SrTiO3–SrHfO3 perovskite superlattice with (110) orientation, P21 structure at zero stress, 3 + 1 cation planes per period, a ≤ b (pseudocubic) / PBEsol (remark: the same calculation in PBEsol on the r2SCAN+rVV10 structure missed its lab check) / optical permittivity along a 5.60 / optical permittivity along b 5.66 / optical permittivity along c 5.26
the first transition state in the aqueous cleavage of the B-N bond of B(NH2)2-NHB(NH2)2 (a cluster model of boron nitride) by OH⁻, 3 further explicit waters, etchant at 1 mol/L, associative path; at this point: B-O forms / B3LYP-D4/C-PCM / B-N distance (bond to the leaving group) 1.461 Å / magnitude of the imaginary frequency 257 cm-1 / B-O distance (forming bond) 2.190 Å / angle between the forming bond and the bond to the leaving group 101 degrees
polar orthorhombic (space group No. 29) HfO2 co-substituted with Al (3.12% of cation sites) and Y (3.12% of cation sites) plus compensating O-site vacancies (1.56% of O sites), no applied stress, one SQS realization with cell contents Hf30AlYO63 / LDA (remark: not checked against measurements) / lattice constant a 5.185 Å / lattice constant b 4.986 Å / lattice constant c 5.015 Å
bare iridium (111) substrate, band of the twist of CH2 bonded to two C (mixed with the bend of CH bonded to two C and Ru; wag of CH2 bonded to C and Ir; the lower in wavenumber of 2 such; one mode per cell) at the reacting site after the step Ru(EtCp)2 → C14H17Ru* + H* (Ru(EtCp)2 dissociates at a C-H bond of an ethyl's CH3), cell area 1.0 nm² / rev-vdW-DF2 (remark: not checked against measurements; the product may have lower forms) / infrared intensity (per cell, field normal to the surface) 0.2 km/mol
2H-molybdenum disulfide in P63/mmc, #194, complex of a S vacancy defect and the H interstitial, 2H polytype, at the measured lattice, charge +1, atom: S with 3 Mo at 2.39 to 2.41 Å, 4.0 Å from the defect / r2SCAN ΔSCF (remark: such values missed their lab check, which had only other elements) / initial-state part of the S 2p shift (relative to the perfect crystal) 0.51 eV
bixbyite In2O3 in Ia-3, Ga on In's site next to Mo on In's site, charge +1, spin 1, on the In site with 6 O at a mean 2.18 Å and the In site with 6 O at a mean 2.19 Å, about C1 symmetry, nucleus: Mo with 6 O at 2.00 to 2.17 Å, part of the defect and with the most spin / PBEsol on HSE06 geometries (remark: not checked against measurements; not a gapped ground state in this method) / quadrupole coupling eQVzz/h of ⁹⁵Mo 5.85 MHz
first transition state in the aqueous cleavage of the Ge-Ge bond of GeH(OH)2-GeH3 (a cluster model of germanium) by water (helped by NH3), 3 further explicit waters, etchant at 1 mol/L, associative path; at this point: Ge-O forms and H transfer / B3LYP-D4/C-PCM / Ge-Ge distance (bond to the leaving group) 2.437 Å / magnitude of the imaginary frequency 909 cm-1 / Ge-O distance (forming bond) 2.133 Å / angle between the forming bond and the bond to the leaving group 86 degrees
diffusion of H toward the bulk at the stepped Rh(211) surface, inward hop of the weakest-bound H (15.5 nm⁻², 11/cell) from the most stable site at depth ≤2.15 Å to the most stable site at depth 2.15–4.3 Å, other adatoms remaining on the surface, no tunneling / r2SCAN+rVV10 + harmonic transition-state theory on rescaled rev-vdW-DF2 geometries and vibrations (remark: not checked against measurements; the slab may have a lower magnetic state) / log10 of the rate constant in s⁻¹ (200 °C) 7.3 / log10 of the rate constant in s⁻¹ (300 °C) 8.3 / log10 of the rate constant in s⁻¹ (400 °C) 9.0
wurtzite GaN in P63mc, Cd on Ga's site next to interstitial Ga, charge +1, spin 1/2, about Cs symmetry, nucleus: N with 4 Ga at 1.94 to 1.95 Å, 4.88 Å from the atom with the most spin / HSE06 (remark: this charge is never the stable one) / principal ¹⁴N hyperfine value (smallest in size) 3.37 MHz / principal ¹⁴N hyperfine value (middle in size) 3.38 MHz / principal ¹⁴N hyperfine value (largest in size) 4.39 MHz / core-polarization part of the isotropic ¹⁴N hyperfine coupling -0.27 MHz
DB_In (back bonds to 2 As + 1 O) near the Al2O3/InAs interface on the In-terminated (001) face of InAs, 0.7 Å into the InAs from interface 2, the lower cation-terminated (001) face of InAs against Al2O3, total charge 0, reaction: In• + NH3 → In-NH2 + H / HSE06 (remark: one path at one site in one model; the released atom ends up bonded, not free; more than one step, with one saddle converged; a carrier stays in the bands, so the reacting atoms have another charge; not checked against measurements) / forward barrier 2.24 eV / reverse barrier 1.00 eV
tetragonal ordered Ga0.5Al0.5Sb in P-4m2, #115, Pb on the Ga site, alloy with ordered site occupancies / DD-RSH-CAM (remark: not converged with the cell's size; a charge may not be stable; this method missed its lab check on levels) / zero phonon line (hole capture at charge 0) 0.92 eV / relaxation energy (hole capture at charge 0) 0.11 eV / mean phonon energy (hole capture at charge 0) 22 meV / lower bound on the Huang Rhys factor (hole capture at charge 0) 5.2 / classical barrier to nonradiative capture (hole capture at charge 0) 1.43 eV / emission peak if radiative (hole capture at charge 0) 0.81 eV
monoclinic zirconia in P21/c, #14, complex of Sr on the Zr site and Ta on the Zr site, charge -2, spin 1/2, about C1 symmetry, nucleus: O with 1 Zr at 1.99 Å, 1 Ta at 2.00 Å and 1 Sr at 2.44 Å, 2.0 Å from the atom with the most spin / DD-PBE0 on HSE06 geometries / isotropic ¹⁷O hyperfine coupling a 6.09 MHz / axial ¹⁷O hyperfine coupling b (A∥ = a + 2b) -2.06 MHz / net spin on the atom (in its Voronoi cell) 0.033 electrons
anatase-phase TiO2 with 2 Ga substituted for Ti and 1 O atom removed in a cell of 24 formula units, minimum-energy configuration found, unstressed, SG Pm, ideal anatase axes a ≤ b, single-domain, T = 0 K, clamped strain / r2SCAN+rVV10 with PBEsol's Born charges and ε∞ (remark: this method missed its lab check) / permittivity between fields of ±1 MV/cm (along b) 51.7 / polarization induced by 1 MV/cm (along b, in the stiffer sense) 4.49 μC/cm² / energy density stored at 1 MV/cm (along b, in the stiffer sense) 2.24 J/cm³ / polarization induced by 1 MV/cm (along b, in the softer sense) 4.50 μC/cm² / energy density stored at 1 MV/cm (along b, in the softer sense) 2.24 J/cm³
a single Ir adatom at a close-packed step of V(110) / RPBE (remark: the same calculation in r2SCAN+rVV10 missed its lab check on metal adatoms; the program warned about an electronic state) / adsorption energy at the step's foot, from the free atom (negative if bound) -7.827 eV
tetragonal dimolybdenum nitride in I41/amd, #141, freestanding (100) thin film (t = 0.21 nm), conduction along [001] at 300 K, thickness of 1 atomic plane / RPBE on rescaled r2SCAN geometries (remark: not checked against measurements) / ballistic conductance per width (Fermi level shifted by -0.2 eV) 2.61 G₀/nm / ballistic conductance per width (Fermi level shifted by -0.1 eV) 2.78 G₀/nm / ballistic conductance per width (Fermi level shifted by +0.1 eV) 1.74 G₀/nm / ballistic conductance per width (Fermi level shifted by +0.2 eV) 1.16 G₀/nm
ordered Hf0.5Zr0.5O2 in Pc, #7, complex of Sr on the Hf site and Sr on the Hf site, polar orthorhombic phase, Hf and Zr in alternate (001) planes, charge -2, atom: Sr with 8 O at 2.34 to 3.07 Å, part of the defect / PBEsol ΔSCF on r2SCAN geometries (remark: such values missed their lab check, which had only other elements) / core-level Sr 3d binding-energy shift (relative to Sr on Hf's site at charge -2) 0.99 eV
a Si dangling bond (backed by three O) near the interface of SiO2 on Si(001) (model 2), 2.6 Å into the amorphous SiO2 from interface 1, total charge 0, reaction: Si-H + H2S → Si-SH + H2 / HSE06 (remark: one path at one site in one model; not checked against measurements) / reaction energy (final less initial state) 0.24 eV
N-incorporated SiO2 on the polar surfaces of 4H-SiC, C atom (bonded to 4 Si at 1.88 to 1.91 Å; 2.8 Å from the defect's centre; 1.3 Å into the 4H-SiC from the interface at the Si face (0001) of 4H-SiC) at interstitial H (charge 0; spin moment 1 μB; 1.5 Å into the amorphous SiO2 from the interface at the Si face (0001) of 4H-SiC) in a stack / HSE06 (remark: one small model of the interface; includes a wider rearrangement of the stack; atoms move off their sites) / intrinsic-atomic-orbital (IAO) charge of C (ground state) -1.04 e
bare molybdenum (110) substrate, band of the umbrella of CH3 bonded to C (4 modes per cell) at the reacting site after the step SiH3(NiPr2) → SiH3* + NiPr2*, cell area 1.1 nm² / r2SCAN+rVV10 (remark: such values missed their lab check in r2SCAN+rVV10; the product may have lower forms) / harmonic wavenumber of the band's lowest mode 1363 cm-1 / harmonic wavenumber of the band's highest mode 1392 cm-1
the gas-phase silylation WBr5 + SiH2Cl2 → W(SiHCl2)Br4 + HBr / r2SCAN-D4//ωB97X-D3(BJ) (remark: not checked against measurements; strong spin-orbit coupling is left out) / activation enthalpy at 298 K (from separated reactants, doublet path) 105.8 kJ/mol
4H-SiC in P63mc, Al on Si's site next to interstitial F, on the hexagonal site of Si, net spin 0 μB at charge 0 and 1 μB at charge -1, in a metastable form at charge 0 / DD-r2SCAN (remark: a lower electronic state was found; one charge is never the lowest (negative U); such values missed their lab check) / relaxation energy (charge 0, from the geometry of charge -1) 1.86 eV
corundum (alumina), complex of Hf on the Al site and an O vacancy defect, charge +1, atom: Al with 5 O at 1.84 to 1.99 Å, 1.9 Å from the defect / r2SCAN (remark: the vacancy's electrons may be shared out unevenly) / Bader charge of Al (ground state) 2.31 e / change in the Bader charge of Al (from the perfect crystal) -0.20 e
Si on As's site with added H near the interface of Al2O3 on As-terminated In0.5Ga0.5As(001), 3.8 Å into the In0.5Ga0.5As from interface 1, the upper As-terminated (001) face of In0.5Ga0.5As against Al2O3 / HSE06 (remark: one site in one model) / net spin moment (charge state 0) 0.00 μB
cubic zirconium carbide in Fm-3m, #225, Fe diffusion via vacancies, substituting for Zr, as a complex with a vacant Zr site / r2SCAN / Bader charge of Fe (at the transition state) 0.85 e / magnetic moment of Fe (at the transition state) 2.61 μB / relaxation volume (at the transition state) 9.4 Å³ / shortest Fe-C distance (at the transition state) 1.87 Å
interstitial O atom in the vicinity of the a-HfO2/a-InGaZnO4 interface, 0.7 Å into amorphous InGaZnO4 from interface 2, bonded to 1 Hf + 1 In + 1 O at charge +1 and to 2 Hf + 1 In at charge -2 / r2SCAN (remark: one site in one model; a metastable level in HSE06; the glass itself may hold the carrier; the defect moves or rebonds away from this site; the same calculation in HSE06 missed its lab check) / transition level above valence band of amorphous InGaZnO4 (-1/-2) 1.45 eV
bare zinc-blende ZnS(110), surface Zn atom (bonded to 3 S, and to Cl of the adsorbate; 2.2 Å below the adsorbate-free surface's top heavy atom) beside reacted SiCl4 (split into Cl3Si (on S and Zn) and Cl (on Zn)), coverage 0.82 × 10¹⁴ cm⁻² / PBEsol ΔSCF on r2SCAN+rVV10 geometries (remark: its lab check passed, but had no case like this; its calibration, in a metal, may not carry over; other products may be lower) / core-level Zn 2p3/2 binding energy (from the vacuum level of the adsorbate-free surface, calibrated to one measured line) 1027.45 eV
amorphous In-Ga-O with In:Ga = 1:2, O atom (bonded to 1 In and 2 Ga; 3.63 Å from the defect) at interstitial H (charge +1; as a hydroxyl; nearest metals Ga at 2.5 Å, Ga at 2.7 Å, Ga at 2.7 Å, In at 2.7 Å and Ga at 3.3 Å) / HSE06 on r2SCAN geometries (remark: such values missed their lab check; a learned potential made the glass) / quadrupole coupling C_Q of ¹⁷O 4.38 MHz
amorphous In-Ga-Zn oxide (In:Ga:Zn = 5:1:3), O atom (of a hydroxyl; neighbours Ga at 1.87 Å (which has 4 O), In at 2.18 Å (5 O); H at 0.990 Å; 0.99 Å from the defect) at interstitial H (charge +1; as a hydroxyl; nearest metals In at 2.5 Å, Ga at 2.5 Å, Zn at 2.9 Å, In at 2.9 Å and In at 3.1 Å) / LAK ΔSCF on r2SCAN geometries (remark: a learned potential made the glass; includes a lasting rearrangement of the glass; without the cell's charged background, about 0.2 eV higher per unit of positive charge) / core-level O 1s binding-energy shift (relative to its element's mean in the defect-free film) 1.85 eV
Si3N4 on polar-face Al0.25Ga0.75N, Al atom (bonded to 3 N at 1.87 to 1.88 Å and 1 Se at 2.38 Å; bonded to the added Se; 1.0 Å into the Al0.25Ga0.75N from the interface at the metal face (0001) of Al0.25Ga0.75N) at an N dangling bond (backed by two Si and one Al) with Se in place of the N (charge +1; spin moment 1 μB; 1.4 Å into the amorphous Si3N4 from the interface at the metal face (0001) of Al0.25Ga0.75N) in a stack / r2SCAN ΔSCF on HSE06 geometries (remark: atoms' shifts narrowly missed their lab check; one small model of the interface; the mean of any spin-split line; its carriers may lie in a trap of the stack's own; the frozen core made Al's shifts 12% off in test molecules) / core-level Al 2p binding-energy shift (relative to the mean line inside the Al0.25Ga0.75N without the defect) 0.37 eV
interstitial Co in amorphous Si4O5N2, averaged over the lowest-energy site in each cell / r2SCAN+rVV10 on r2SCAN geometries (remark: not checked against measurements; a learned potential made the glass) / transition level above valence band (+2/+1) 0.83 eV
beta-Ga2O3 in C2/m, As on Ga's site, charge +1, spin 1/2, on the Ga site with 4 O at a mean 1.84 Å, about Cs symmetry, nucleus: Ga with 6 O at 1.92 to 2.11 Å, 3.54 Å from the atom with the most spin, mean of 2 alike / PBEsol on HSE06 geometries (remark: this charge is never the stable one; the isotropic part lacks core polarization) / isotropic ⁶⁹Ga hyperfine coupling a 81.2 MHz / axial ⁶⁹Ga hyperfine coupling b (A∥ = a + 2b) 2.31 MHz
reaction CoCp(CO)2(g) + 5 NH3(g) → Co(s) + 5 HCN(g) + 2 CO(g) + 15/2 H2(g) / ωB97M-V with measured sublimation enthalpies (remark: this method missed its lab check) / reaction enthalpy at 298 K 8.38 eV